Calculated properties

* hydroxylated α-cristobalite SiO₂(101) with 4.9 single silanols per nm², etch step (*CH2)2(*O)SiF + HF(g) + HF(g) → (*CH2)(*O)SiF2 + *CH3 + HF(g) (HF breaking the Si-C back bond, with a second HF as the proton's relay; CH2 in place of two of the site's O neighbours), lateral cell area of 1.63 nm²: r²SCAN+rVV10 lower bound on the transition state's imaginary frequency 703 cm-1